Crystal  Symmetry  Case  Theory  Result
Sn2Ni3  No. 166  (10-11) surface plane, slab thickness = 4.4 Å  r2SCAN  mean nearest-neighbour (NN) spacing 2.444 Å; slab thickness between the outermost nuclei 3.525 Å; shortest interatomic distance 2.349 Å
K3Ba6Bi2SbO3  C2/m  -  PBEsol  excess enthalpy over a mechanical mixture of P4/mmm KBa2BiO and P4/mmm KBa2SbO 0.305 meV atom⁻¹